Simulation summary

low quartz (SiO2), Sn–N defect pair (Sn_Si–N_O), charge 0, spin 1/2, about C1 symmetry, nucleus: Sn with 3 O at 1.91 to 1.92 Å and 1 N at 1.99 Å, part of the defect, 1.99 Å from the atom with the most spin | r2SCAN on HSE06 geometries (remark: the isotropic part lacks core polarization) | a_iso(¹¹⁹Sn): 557 MHz | ¹¹⁹Sn dipolar hyperfine coupling T (A∥ = a_iso + 2T): -13.7 MHz
diamond cubic Si (Fd-3m), Sn-vacancy complex (V_Si–Sn_Si), charge 0, spin 1, about D3d symmetry, nucleus: Sn with 6 Si at 2.86 Å, part of the defect, 2.86 Å from the atom with the most spin | DFT-HSE06 (remark: the ground state is unsure; the isotropic part lacks core polarization) | a_iso(¹¹⁹Sn): 563 MHz | ¹¹⁹Sn dipolar hyperfine coupling T (A∥ = a_iso + 2T): -8.01 MHz
rutile SnO2, Al substitutional on Sn (Al_Sn), charge +1, spin 1, about C1 symmetry, nucleus: Sn with 6 O at 2.02 to 2.24 Å, 2.24 Å from the atom with the most spin | DFT-HSE06 (remark: the isotropic part lacks core polarization) | a_iso(¹¹⁹Sn): 49.6 MHz | ¹¹⁹Sn dipolar hyperfine coupling T (A∥ = a_iso + 2T): 2.80 MHz